FeAlO4 (space group P21/c) was studied in MACE-MPA-0 (machine-learned potential) (remark: not the ground state), where its lowest zone-centre optic mode frequency (negative when imaginary) equals 124.2 1/cm.

Within PET-MAD-S 1.6 (machine-learned potential), Hf4GaGeSi2 (space group P-6m2) is found to have a lowest zone-centre optic mode frequency (negative when imaginary) of 70.09 1/cm.

MgGa2HfN4 (space group P2/m) was studied in PET-MAD-S 1.6 (machine-learned potential), where its lowest zone-centre optic mode frequency (negative when imaginary) equals 84.28 1/cm.

Within PET-OMat-S (machine-learned potential), Sc3PtZn2 (space group P-3m1) is found to have a lowest zone-centre optic mode frequency (negative when imaginary) of 63.61 1/cm.

Within PET-OMat-S (machine-learned potential), Ni2TaAl (space group P4/mmm) is found to have a lowest zone-centre optic mode frequency (negative when imaginary) of 133.6 1/cm.

Within MACE-MPA-0 (machine-learned potential), Ga2Al2B3N7 (space group R3m) is found to have a lowest zone-centre optic mode frequency (negative when imaginary) of 74.92 1/cm.

MgHg2STe2 (space group P3m1) was studied in SG4, where its lowest zone-centre optic mode frequency (negative when imaginary) equals 19.05 1/cm.

Co3Ni (space group I4/mmm) was studied in MEAM (force field), where its lowest zone-centre optic mode frequency (negative when imaginary) equals 149.7 1/cm.

Hf2Ta3Bi4 (space group Cm) was studied in PET-MAD-S 1.6 (machine-learned potential), where its lowest zone-centre optic mode frequency (negative when imaginary) equals 47.10 1/cm.

Sr3Mg2Ag2Sb4 (space group P-3m1) was studied in PET-MAD-S 1.6 (machine-learned potential), where its lowest zone-centre optic mode frequency (negative when imaginary) equals 40.98 1/cm.

Within PET-OMat-S (machine-learned potential), alpha-USi2 is found to have a lowest zone-centre optic mode frequency (negative when imaginary) of 88.25 1/cm.

Within SevenNet-0 (machine-learned potential), KScBi2O6 (space group R3) is found to have a lowest zone-centre optic mode frequency (negative when imaginary) of 95.83 1/cm.

SrRu2Ga5 (space group Immm) was studied in r2SCAN, where its lowest zone-centre optic mode frequency (negative when imaginary) equals -35.48 1/cm.

Within MACE-MPA-0 (machine-learned potential), Nb5Co2 (space group I4/mmm) is found to have a lowest zone-centre optic mode frequency (negative when imaginary) of 72.13 1/cm.

Within PET-OMat-S (machine-learned potential), PdAgZnIn (space group F-43m) is found to have a lowest zone-centre optic mode frequency (negative when imaginary) of 86.69 1/cm.

PbSi5CGe5 (space group P3m1) was studied in PET-OMAD-S (machine-learned potential) (remark: doubtful: it relaxed to a cell whose proportions differ from the given one's by over 8%), where its lowest zone-centre optic mode frequency (negative when imaginary) equals 15.04 1/cm.